DFT results

Task: estimate the revPBE result for a neutral Ta vacancy (VTa) in TaNiSi [F4̄3m] (24-atom supercell, referenced to the pure elements) (remark: doubtful: it includes the strain energy of another functional's geometry).
Answer: defect formation energy -0.98 eV

Q: What does MACE-MPA-0+D3(BJ) (machine-learned potential) give for a neutral native I interstitial (Iᵢ) in Cd₂Hg₂Cl₃I₅ [Pmm2] (24-atom supercell, referenced to the pure elements)?
A: The defect formation energy is 0.46 eV.

Q: What does PBE+D4 give for a neutral Se vacancy (VSe) in Cd₄SSeTe₂ [R3m] (32-atom supercell, referenced to the pure elements)?
A: The defect formation energy is 2.64 eV.

Task: estimate the PBE+D3(BJ) result for a neutral native N interstitial (Nᵢ) in GaAl₄N₅ [C2/m] (30-atom supercell, referenced to the pure elements) (remark: doubtful: it includes the strain energy of another functional's geometry).
Answer: defect formation energy 4.36 eV

Task: estimate the DFT-r2SCAN result for a neutral C-on-Si antisite in 2H-SiC [P63mc] (36-atom cell, Si-rich) (remark: doubtful: it includes the strain energy of another functional's geometry).
Answer: defect formation energy 4.65 eV

Q: What does DFT-PBEsol give for a neutral Li interstitial in galena (PbS) [Fm-3m] (32-atom cell, Pb-rich) (remark: doubtful: it includes the strain energy of another functional's geometry)?
A: The defect formation energy is -0.64 eV.

Task: estimate the DFT-PBEsol result for a neutral Mg vacancy in Li3Mg2 [P-1] (35-atom cell, Li-rich) (remark: doubtful: it includes the strain energy of another functional's geometry).
Answer: defect formation energy 0.67 eV

Task: estimate the PET-OMat-S (machine-learned potential) result for a neutral Y vacancy (VY) in LaYAlGaO₆ [R3] (40-atom supercell, referenced to the pure elements).
Answer: defect formation energy 11.76 eV

Task: estimate the DFT-PBEsol result for a neutral Cu vacancy (VCu) (next to 8 Al, 5 Cu and 1 Ir) in IrCu₅Al₆ [Pmmm] (24-atom supercell, referenced to the pure elements).
Answer: defect formation energy 0.21 eV

Task: estimate the WC result for neutral C at an interstitial site (Cᵢ) in WMo₅ [P4/mmm] (24-site supercell, μ_Mo at the Mo-rich limit) (remark: doubtful: it includes the strain energy of another functional's geometry).
Answer: defect formation energy 1.91 eV

Task: estimate the PBE+D3 result for a neutral Ag-on-S antisite in AgInSTe [R3m] (28-atom cell, from the pure elements) (remark: doubtful: it includes the strain energy of another functional's geometry).
Answer: defect formation energy 1.73 eV

Q: What does PET-OMAD-S (machine-learned potential) give for a neutral native Te interstitial (Teᵢ) in In₃Te₄ [R3̄m] (28-site supercell, μ_Te at the Te-rich limit) (remark: doubtful: it includes the strain energy of another functional's geometry)?
A: The defect formation energy is 1.38 eV.

Task: estimate the DFT-PBE result for a neutral Ge vacancy (VGe) (site 1 of 2) in GeSi₄ [Cm] (30-site supercell, μ_Ge at the Ge-rich limit) (remark: doubtful: it includes the strain energy of another functional's geometry).
Answer: defect formation energy 2.98 eV

Task: estimate the vdW-DF-cx result for a neutral Mg vacancy (site 3 of 3) in MgPbO2 [P4mm] (24-atom cell, from the pure elements) (remark: doubtful: it includes the strain energy of another functional's geometry).
Answer: defect formation energy 7.20 eV

Task: estimate the DFT-PBEsol result for neutral Ge on the Si site (GeSi) in MoGeSi [I4mm] (27-atom supercell, referenced to the pure elements).
Answer: defect formation energy 0.53 eV

Task: estimate the PET-MAD-S 1.6+D3(BJ) (machine-learned potential) result for a neutral Te vacancy (VTe) (next to 1 Cd and 3 Zn) in CdZnTe₂ [P3m1] (36-atom supercell, referenced to the pure elements).
Answer: defect formation energy 3.46 eV

Q: What does DFT-PBEsol give for a neutral Ba vacancy (VBa) in Ba₂SrP₂O₈ [R3̄m] (26-atom supercell, referenced to the pure elements)?
A: The defect formation energy is 9.64 eV.

Task: estimate the DFT (LDA) result for a neutral O vacancy (site 1 of 3) in Sn3GeO8 [Immm] (24-atom cell, from the pure elements) (remark: doubtful).
Answer: defect formation energy 4.31 eV

Task: estimate the DFT-PBEsol result for a neutral Mn vacancy (VMn) in MnFe₃ [P4/mmm] (32-site supercell, μ_Mn at the Mn-rich limit).
Answer: defect formation energy 2.29 eV

Q: What does DFT-PBEsol give for a neutral Na vacancy (VNa) in NaLiTa₂O₆ [R3] (40-atom supercell, referenced to the pure elements)?
A: The defect formation energy is 5.10 eV.

Q: What does DFT-PBEsol give for neutral As on the Ga site (AsGa) (next to 3 As and 1 P) in InGa₃P₃As [P3m1] (32-atom supercell, referenced to the pure elements)?
A: The defect formation energy is 1.99 eV.

Task: estimate the DFT-PBEsol result for a neutral Cu interstitial in Li6ZnCl8 [Fm-3m] (30-atom cell, from the pure elements).
Answer: defect formation energy 2.74 eV

Q: What does DFT-PBE give for a neutral Sn vacancy (VSn) in Heusler LiAg₂Sn [Fm3̄m] (32-atom supercell, referenced to the pure elements) (remark: doubtful: it includes the strain energy of another functional's geometry)?
A: The defect formation energy is 1.04 eV.

Q: What does DFT-PBEsol give for neutral Sn on the Si site (SnSi) (site 4 of 8) in Sn₃GeSi₈ [Cm] (36-atom supercell, referenced to the pure elements)?
A: The defect formation energy is -0.04 eV.

Task: estimate the DFT (LDA) result for a neutral P vacancy (VP) in Na₃Sc₃Ag₆As₄P₂ [P321] (36-atom supercell, referenced to the pure elements) (remark: doubtful: it includes the strain energy of another functional's geometry).
Answer: defect formation energy 3.16 eV

Q: What does rVV10 give for a neutral Ge vacancy (VGe) (site 2 of 4) in Sn₂Ge₂SSe₃ [Pm] (32-atom supercell, referenced to the pure elements)?
A: The defect formation energy is 1.61 eV.

Q: What does SevenNet-l3i5 (machine-learned potential) give for a neutral N vacancy (next to 2 In and 4 Sc) in Sc4InN5 [C2/m] (30-atom cell, from the pure elements)?
A: The defect formation energy is 2.28 eV.

Task: estimate the DFT (LDA) result for neutral Al on the Na site (AlNa) in NaAlTe₂ [Amm2] (36-atom supercell, referenced to the pure elements) (remark: doubtful: it includes the strain energy of another functional's geometry).
Answer: defect formation energy 0.41 eV

Q: What does DFT-r2SCAN give for a neutral Cu vacancy (site 1 of 4) in TiCu6Al [Pmm2] (32-atom cell, from the pure elements) (remark: doubtful: it includes the strain energy of another functional's geometry)?
A: The defect formation energy is 1.05 eV.

Task: estimate the DFT-PBEsol result for neutral Mn on the P site (MnP) in MnP [Pnma] (32-site supercell, μ_P at the P-rich limit) (remark: doubtful).
Answer: defect formation energy 4.29 eV

Q: What does DFT-r2SCAN give for a neutral Zr-on-Ti antisite in HfZr2TiN4 [R3m] (32-atom cell, from the pure elements)?
A: The defect formation energy is -0.03 eV.

Q: What does DFT-PBEsol give for a neutral N interstitial in Au5Sb [R32] (24-atom cell, Au-rich)?
A: The defect formation energy is 2.92 eV.